[r²SCAN+rVV10] calcite CaCO3 (space group R-3c): formation energy = -2.5 eV/atom [experimental value: formation enthalpy -1207.6 kJ/mol (298 K)]
[r²SCAN+rVV10] tetragonal Bi2SmO4Br (space group P4/mmm): formation energy = -2.2 eV/atom